{"compound": "K₂Li₂PtO₄ (potassium lithium platinum oxide)", "space_group": "C2/m", "system": "+1% uniaxial strain along [001]", "method": "MACE-MPA-0 (machine-learned potential)", "volume [Å³ per atom]": 12.8}